Computed values

Crystal & Case & Functional & Remark & Ionization energy (IE) on the side with the higher vacuum energy [eV] & Ionization potential (IP) at the face with the lower vacuum level [eV] & EEA on the high-vacuum-level side of the film [eV] & Depth of the conduction band minimum below the lower of the two surface vacuum levels [eV] & Theoretical energy band gap (counting any surface states) [eV] \\
\hline
isolated slab with 7 metal-atom layers built from bulk P42/nmc HfO₂ in the (112) orientation & 3.6 x 3.6 x 5.2 Å reference cell for hkl, uncovered surfaces & one-shot HSE06 on r2SCAN+rVV10 orbitals and geometries & not checked against measurements; the film left that phase as it relaxed, and what it became depends on the search; the k-mesh can miss a band edge & 7.46 & 7.28 & 1.96 & 1.79 & 5.5 \\